{"compound": "NiMg₂O₃", "space_group": "#71", "system": "temperature: 300, grain: 20", "method": "r²SCAN+U", "four-phonon scattering fraction for heat-carrying modes at 300 K from the Boltzmann transport equation with r2SCAN+U [%]": 5.9, "mean free path at which the normalized cumulative κph reaches 0.5 at 300 K in r²SCAN+U BTE calculations [nm]": 154.4}
{"compound": "nickel(II) orthosilicate (Ni₂SiO₄)", "space_group": "#227", "system": "temperature: 300", "method": "r²SCAN+U", "four-phonon scattering fraction for heat-carrying modes at 300 K from the Boltzmann transport equation with r2SCAN+U [%]": 3.1, "mean free path at which the normalized cumulative κph reaches 0.5 at 300 K in r²SCAN+U BTE calculations [nm]": 128.0, "enhancement of lattice thermal conductivity by isotopic purification at 300 K (r2SCAN+U) [%]": 2.7}
{"compound": "TaVO4", "space_group": "I41/a", "system": "temperature: 300", "method": "r²SCAN+U", "four-phonon scattering fraction for heat-carrying modes at 300 K from the Boltzmann transport equation with r2SCAN+U [%]": 10.3, "mean free path at which the normalized cumulative κph reaches 0.5 at 300 K in r²SCAN+U BTE calculations [nm]": 23.6}
{"compound": "FeSbO4", "space_group": "I41md", "system": "temperature: 300", "method": "r²SCAN+U", "four-phonon scattering fraction for heat-carrying modes at 300 K from the Boltzmann transport equation with r2SCAN+U [%]": 2.8, "mean free path at which the normalized cumulative κph reaches 0.5 at 300 K in r²SCAN+U BTE calculations [nm]": 75.0}
{"compound": "vanadium monoxide (VO)", "space_group": "#59", "system": "temperature: 300", "method": "r²SCAN+U", "four-phonon scattering fraction for heat-carrying modes at 300 K from the Boltzmann transport equation with r2SCAN+U [%]": 6.0, "mean free path at which the normalized cumulative κph reaches 0.5 at 300 K in r²SCAN+U BTE calculations [nm]": 70.2}
{"compound": "nickel dichromate (NiCr₂O₇)", "space_group": "#14", "system": "temperature: 300", "method": "r²SCAN+U", "four-phonon scattering fraction for heat-carrying modes at 300 K from the Boltzmann transport equation with r2SCAN+U [%]": 32.6, "mean free path at which the normalized cumulative κph reaches 0.5 at 300 K in r²SCAN+U BTE calculations [nm]": 14.0}
{"compound": "Ni₅Ba₆O₁₅", "space_group": "#155", "system": "temperature: 300", "method": "r²SCAN+U", "four-phonon scattering fraction for heat-carrying modes at 300 K from the Boltzmann transport equation with r2SCAN+U [%]": 6.7, "mean free path at which the normalized cumulative κph reaches 0.5 at 300 K in r²SCAN+U BTE calculations [nm]": 30.7}
{"compound": "V2W2O11", "space_group": "P21/c", "system": "temperature: 300", "method": "r²SCAN+U", "four-phonon scattering fraction for heat-carrying modes at 300 K from the Boltzmann transport equation with r2SCAN+U [%]": 14.7, "mean free path at which the normalized cumulative κph reaches 0.5 at 300 K in r²SCAN+U BTE calculations [nm]": 4.0}
{"compound": "Mn₂CoCsO₆", "space_group": "#12", "system": "temperature: 300", "method": "r²SCAN+U", "four-phonon scattering fraction for heat-carrying modes at 300 K from the Boltzmann transport equation with r2SCAN+U [%]": 6.8, "mean free path at which the normalized cumulative κph reaches 0.5 at 300 K in r²SCAN+U BTE calculations [nm]": 40.1}
{"compound": "SnCu₆O₈", "space_group": "#225", "system": "temperature: 300, grain: 50", "method": "r²SCAN+U", "four-phonon scattering fraction for heat-carrying modes at 300 K from the Boltzmann transport equation with r2SCAN+U [%]": 4.5, "mean free path at which the normalized cumulative κph reaches 0.5 at 300 K in r²SCAN+U BTE calculations [nm]": 88.3, "ratio of polycrystalline (50 nm grains) to single-crystal lattice thermal conductivity at 300 K in r2SCAN+U [%]": 42}
{"compound": "Pt2TiO6", "space_group": "Pbcn", "method": "r²SCAN+U", "four-phonon scattering fraction for heat-carrying modes at 300 K from the Boltzmann transport equation with r2SCAN+U [%]": 2.9, "κ_lat/α_linear (300 K, r2SCAN+U) [MW/m]": 4.97}
{"compound": "vanadium dioxide (VO₂)", "space_group": "#61", "system": "temperature: 300", "method": "r²SCAN+U", "four-phonon scattering fraction for heat-carrying modes at 300 K from the Boltzmann transport equation with r2SCAN+U [%]": 2.9, "mean free path at which the normalized cumulative κph reaches 0.5 at 300 K in r²SCAN+U BTE calculations [nm]": 34.0}